DFT results

When Ti₃Pb₂O₈ [Cmc2₁, No. 36] is calculated with r2SCAN meta-GGA, the formation energy from the elements is -2.65 eV atom⁻¹.